A surface Ta atom (bonded to 10 Ta, and to N of the adsorbate; level with the adsorbate-free surface's top heavy atom; one of 2 alike) beside the adsorbed product of the step NH3 → NH2* + H* (NH3 dissociates at a bond to H) on pristine Ta(110) (coverage = 0.81/nm2) was studied in r2SCAN+rVV10 (remark: the product may have lower forms), where its d_min(Ta–Ta) equals 2.80 Å, its longest Ta–Ta bond length equals 3.39 Å and its d(Ta–N_ads) equals 2.45 Å.